Simulation summary

r²SCAN predicts that TiV2B6 in P6/mmm has a DOS at the Fermi level of 0.32 per eV per atom.

r²SCAN gives La3Ni4Sb4 in Immm a DOS at the Fermi level of 0.43 per eV per atom.

r²SCAN predicts that TiPdCu4 in F-43m has a DOS at the Fermi level of 0.33 per eV per atom.

r²SCAN gives MnFeAl2 in Pmmm a DOS at the Fermi level of 0.40 per eV per atom.

r²SCAN gives Mg3Au4Zn2 in C2/m a DOS at the Fermi level of 0.26 per eV per atom.

r²SCAN gives Sr3Pd2Ga2 in Pbcm a DOS at the Fermi level of 0.58 per eV per atom.

r²SCAN predicts that TaMo3BeB3 in Amm2 has a DOS at the Fermi level of 0.41 per eV per atom.

r²SCAN gives ZrRu2Zn in P4/mmm a DOS at the Fermi level of 0.85 per eV per atom.

r²SCAN gives Hf3Zr4Fe2 in P-1 a DOS at the Fermi level of 0.98 per eV per atom.

r²SCAN predicts that PdCuSn in I4mm has a DOS at the Fermi level of 0.28 per eV per atom.

r²SCAN gives LaPdCd in P-62m a DOS at the Fermi level of 0.70 per eV per atom.

r²SCAN predicts that HfZrCoRh in F-43m has a DOS at the Fermi level of 0.66 per eV per atom.